First-principles data

CsAuCdSe2 (cesium gold cadmium selenide) [Cmme], +0.75% biaxial strain in the (001) plane
functional: PET-OMAD-S (machine-learned potential)
energy relative to the unstrained cell: 0.221 meV/atom
mean in-plane stress, positive in tension: 0.162 GPa

MgTe (magnesium telluride) [F-43m], +1% uniaxial strain along [110]
functional: PET-OMAD-S (machine-learned potential)
energy relative to the unstrained cell: 0.276 meV/atom
uniaxial stress, positive in tension: 0.270 GPa

SrAl4S7 (strontium aluminum sulfide) [C2/c], +2% uniaxial strain along [010], other dimensions held
functional: r²SCAN
energy relative to the unstrained cell: 2.096 meV/atom
uniaxial stress, positive in tension: 1.364 GPa

Zn6S5Te [Cm], -1% uniaxial strain along [010]
functional: Stillinger-Weber (force field)
energy relative to the unstrained cell: 0.774 meV/atom
uniaxial stress, positive in tension: -1.139 GPa

Ni-Au compound NiAu3 [P4/mmm], -3% biaxial strain in the (001) plane
functional: MACE-MPA-0 (machine-learned potential)
energy relative to the unstrained cell: 6.899 meV/atom
mean in-plane stress, positive in tension: -2.708 GPa

RbK3Zn2As2H2 [Pm], -3.6% uniaxial strain along [001], other dimensions held
functional: GGA-PBEsol
energy relative to the unstrained cell: 2.757 meV/atom
uniaxial stress, positive in tension: -0.959 GPa

Th3P4-type Zr3N4, -0.5% biaxial strain in the (110) plane
functional: r2SCAN+D3(BJ)
energy relative to the unstrained cell: 0.729 meV/atom
mean in-plane stress, positive in tension: -2.158 GPa

LiIn2SbTe2 [I-4m2], -0.75% biaxial strain in the (110) plane
functional: PBEsol+D3(BJ)
energy relative to the unstrained cell: 0.562 meV/atom
mean in-plane stress, positive in tension: -0.295 GPa

CdSnAs2 (cadmium tin arsenide) [P-4m2], +2.4% biaxial strain in the (001) plane
functional: PET-OMat-S (machine-learned potential)
energy relative to the unstrained cell: 4.544 meV/atom
mean in-plane stress, positive in tension: 0.956 GPa

Be3HgTe4 [P-43m], +3% biaxial strain in the (110) plane
functional: GGA-PBEsol
energy relative to the unstrained cell: 14.69 meV/atom
mean in-plane stress, positive in tension: 3.071 GPa

C54 RuAl2, -0.75% uniaxial strain along [010]
functional: mBEEF
energy relative to the unstrained cell: 0.891 meV/atom
uniaxial stress, positive in tension: -2.497 GPa

Al2B3N5 [I-4m2], -2% biaxial strain in the (100) plane
functional: r²SCAN
energy relative to the unstrained cell: 15.51 meV/atom
mean in-plane stress, positive in tension: -16.45 GPa

MgCd5Te6 (magnesium cadmium telluride) [C222], +1.5% shear strain between [010] and [001]
functional: GGA-PBEsol
energy relative to the unstrained cell: 0.454 meV/atom
shear stress: 0.285 GPa

Na [Im-3m], -0.75% biaxial strain in the (111) plane
functional: r2SCAN+D3(BJ)-ATM
remark: doubtful: the k-mesh, or the interpolation on it, may be too coarse
energy relative to the unstrained cell: 0.174 meV/atom

Mg5ZnS2Te4 [P3m1], +2.4% biaxial strain in the (0001) plane
functional: AM05
energy relative to the unstrained cell: 7.652 meV/atom
mean in-plane stress, positive in tension: 1.684 GPa

MnCo2Al [Fm-3m], +2.4% biaxial strain in the (111) plane
functional: CHGNet 0.3.0 (machine-learned potential)
energy relative to the unstrained cell: 11.25 meV/atom
mean in-plane stress, positive in tension: 6.441 GPa

W4SeTe7 [Cm], +1.6% uniaxial strain along [001], other dimensions held
functional: r2SCAN+rVV10
energy relative to the unstrained cell: 2.813 meV/atom
uniaxial stress, positive in tension: 2.208 GPa

YScInN3 (yttrium scandium indium nitride) [P3m1], -3% biaxial strain in the (0001) plane
functional: GGA-PBEsol
energy relative to the unstrained cell: 31.61 meV/atom
mean in-plane stress, positive in tension: -13.75 GPa

K2NaIrH6 (potassium sodium iridium hydride) [Fm-3m], +1.6% biaxial strain in the (110) plane
functional: LDA
energy relative to the unstrained cell: 1.280 meV/atom
mean in-plane stress, positive in tension: 1.173 GPa

AlB7N8 [P3m1], +1% biaxial strain in the (0001) plane, other dimensions held
functional: r²SCAN
energy relative to the unstrained cell: 3.380 meV/atom
mean in-plane stress, positive in tension: 8.953 GPa

Zr-Ag-Au-In compound Zr8AgAuIn2 [C2/m], +1% biaxial strain in the (001) plane
functional: HISS+SOC
remark: doubtful
energy relative to the unstrained cell: 1.591 meV/atom

Ba2Zn2AsSbF2 [P4mm], -1% uniaxial strain along [100]
functional: GAM
energy relative to the unstrained cell: 0.610 meV/atom
uniaxial stress, positive in tension: -0.745 GPa

Al2BAs3 [P3m1], +2% biaxial strain in the (0001) plane
functional: r²SCAN
energy relative to the unstrained cell: 8.571 meV/atom
mean in-plane stress, positive in tension: 3.351 GPa

CaGaAlSe2S2 [P21], -1.6% biaxial strain in the (010) plane
functional: LDA
energy relative to the unstrained cell: 1.999 meV/atom
mean in-plane stress, positive in tension: -1.360 GPa

Ta2O5 [Pmmn], -1.6% biaxial strain in the (100) plane
functional: PET-OMAD-S (machine-learned potential)
remark: doubtful
energy relative to the unstrained cell: 10.77 meV/atom
mean in-plane stress, positive in tension: -7.941 GPa

chalcopyrite AgInS2 [I-42d], +1.5% shear strain between [100] and [001]
functional: GGA-PBEsol
energy relative to the unstrained cell: 0.386 meV/atom
shear stress: 0.346 GPa

β-PbO2 [P42/mnm], +1.5% biaxial strain in the (110) plane, other dimensions held
functional: B3LYP
energy relative to the unstrained cell: 6.446 meV/atom
mean in-plane stress, positive in tension: 4.788 GPa

In3GaSe3S [R3m], +3% shear strain between [1-100] and [0001]
functional: rVV10
energy relative to the unstrained cell: 0.666 meV/atom
shear stress: 0.232 GPa

TaCo2Al [Fm-3m], -2.25% biaxial strain in the (001) plane
functional: LDA
remark: doubtful
energy relative to the unstrained cell: 2.500 meV/atom
mean in-plane stress, positive in tension: -1.846 GPa

zinc-blende InP [F-43m], +2% biaxial strain in the (110) plane
functional: CHGNet 0.3.0 (machine-learned potential)
energy relative to the unstrained cell: 3.364 meV/atom
mean in-plane stress, positive in tension: 1.009 GPa

MgCdSi2P4 [I-4], +2.4% biaxial strain in the (001) plane, other dimensions held
functional: r²SCAN
energy relative to the unstrained cell: 13.18 meV/atom
mean in-plane stress, positive in tension: 3.969 GPa

Cs3TaS2Se2 [Fmm2], +2% biaxial strain in the (001) plane
functional: r²SCAN
energy relative to the unstrained cell: 3.411 meV/atom
mean in-plane stress, positive in tension: 0.664 GPa